Simulation summary

DFT (r2SCAN) predicts that the (100) surface of GaAsO4 [P-421m] has a surface energy of 0.9 J/m2.

DFT (r2SCAN) gives the (123) surface of nickel beryllium silicide Ni5Be4Si2 [Immm] (no spin) a surface energy of 2.0 J/m2.

DFT (r2SCAN) gives the (103) surface of Ru-Pt-Ga compound RuPtGa3 [I4mm] a surface energy of 1.2 J/m2.

DFT (r2SCAN) predicts that the (001) surface of orthorhombic perovskite ZrCaO3 has a surface energy of 1.3 J/m2.